| Compound | System | Functional | Remark | Initial-state In 1s binding-energy shift (relative to its element's mean in the defect-free film) [eV] | Initial-state In 1s binding-energy shift (relative to the same atom without the defect) [eV] |
|---|---|---|---|---|---|
| a-InGaZnO₄ (low density, 4.75 g/cc) | In atom (bonded to 5 O; 3.56 Å from the defect) at an O vacancy holding two H (charge 0; as two H on metals; the missing O was bonded to 1 In, 1 Ga and 1 Zn; nearest metals Ga at 2.0 Å, Zn at 2.2 Å, In at 2.2 Å, Ga at 3.0 Å and Zn at 3.7 Å) | DFT-r2SCAN | not checked against measurements; a learned potential made the glass; with the core hole its sign may differ | 0.22 | 0.03 |